Simulation summary

[DFT-PBEsol] MoB4 [Immm], Cd atom occupying a B lattice site, 1 in every 20 substituted: N(E) within ~0.4 eV of E_F = 0.155 states/eV per atom
[DFT-HSE06] InGa4Al3Sb4As4 [Pm]: computed VBM–CBM gap = 0.80 eV
[PBE+D3(BJ)] SbTaS2Se2 [P-6m2], neutral S antisite on the Se site, 24 atoms per supercell: N(E) within ~0.4 eV of E_F = 0.531 states/eV per atom
[HSE06@PBE] Sn2HfS5Se [Cm], 2D sheet, 2 layers thick (remark: doubtful): VBM depth below vacuum = 6.87 eV
[DFT-PBE] NiRuSi2 [Pmn21], neutral Ru monovacancy, 32-atom cell, μ_i = μ_i(pure element): energy of formation = 2.73 eV
[DFT-r2SCAN] TiWZr3C5 [R3m], Hf atom occupying a Zr lattice site (site 3 of 3), x_Hf = 16.7%: lattice constant a = 3.218 angstrom, unit-cell edge length c = 39.46 angstrom, average distance from the impurity site to the 6 nearest atoms = 2.296 angstrom, lattice volume change on a per-atom basis = -0.448 %
[PBE+D3(BJ)] HfZrCl8 [P2]: density = 3.352 g/cm^3, avg. NN distance r_NN = 2.386 angstrom, lattice constant a = 6.192 angstrom, lattice parameter b = 7.395 angstrom, unit-cell edge length c = 6.315 angstrom, β (conventional cell) = 108.6 °
[DFT-PBEsol] SnCuNi2 [Amm2], Pb atom occupying a Sn lattice site (site 1 of 2), 1 in every 8 substituted (remark: doubtful: it includes the strain energy of another functional's geometry): substitution energy E_sub = 1.25 eV
[DFT (LDA)] wurtzite ZnSe [P63mc], (10-10) surface, 3.4 Å film: VBM depth below vacuum = 5.81 eV; vs observed: ZnSe (F-43m): ionisation energy = 6.7 eV (approximate)
[DFT-HSE06] hexagonal diamond Si: computed lowest direct bandgap = 1.735 eV; vs observed: Si (Fd-3m): smallest direct gap = 3.5 eV (298 K, at zone centre)
[HSE03] TiGe2O6 [C222]: computed VBM–CBM gap = 5.66 eV
[DFT-r2SCAN] SiC [R-3m], (11-20) surface, 7.7 Å film: surface energy σ = 2.76 J/m2; vs observed: SiC (phase not stated): mean surface energy = 2.8 J/m² (ceramic)
[r²SCAN+D3(BJ)] TaSnSe4 [P-3m1]: N(E) within ~0.4 eV of E_F = 0.304 states/eV per atom
[DFT-PBE] rock-salt TiN [Fm-3m], (001) surface, 8.4 Å film: work function φ = 2.75 eV; vs observed: TiN (Fm-3m): work function = 4.7 eV
[DFT-PBEsol] NbPbO3 [Pm-3m]: volume per atom = 13.2 Å³ per atom
[PBE+D3] SiO2 [I41/amd], B atom occupying a Si lattice site, 1 in every 10 substituted: total spin moment m_s of the cell = 0.990 Bohr magnetons, highest spin moment of any atom = 0.226 Bohr magnetons
[DFT-PBEsol] rocksalt SrSe: direction-averaged optical dielectric constant = 5.413, zero-frequency electronic refractive index (directional average) = 2.327, n_e − n_o = 0.000; vs observed: electronic permittivity = 4.24, refractive index = 2.22 (at 589 nm)
[DFT-r2SCAN] GaSb [I-4m2], (100) face, 13.6 Å thick film: work function φ = 4.29 eV; vs observed: GaSb (F-43m): work function = 4 eV (single crystal, (100) face, p-type)
[DFT-PBE] Al4ZnPt [I422], (100) face, 6.1 Å thick film: work function φ = 4.39 eV
[PET-OMat-S+D3(BJ) (machine-learned potential)] ZnHgS2 [Cm], neutral S monovacancy (next to 3 Hg and 1 Zn), +0.5% biaxial strain in the (10-10) plane of the ordered structure, 32-atom supercell, referenced to the pure elements: energy of formation = 0.89 eV
[TPSS] Cs2ZrI6 [Fm-3m], (111) surface, 13.3 Å film: VBM depth below vacuum = 5.69 eV
[PBE+D3(BJ)] AuLiI4 [P21/c], 2D sheet, 1L nanosheet: computed VBM–CBM gap = 0.85 eV
[DFT-PBE] SnSi7 [P-4m2], neutral Sn antisite on the Si site (site 1 of 4), 32 atoms per supercell: average outward relaxation of the first-neighbor shell around the defect = 0.166 angstrom, largest displacement magnitude among host-lattice atoms = 0.182 angstrom
[HSE06@PBE] MgGeN2 [P3m1], (11-20) face, 9.7 Å thick film: electron affinity χ = 3.91 eV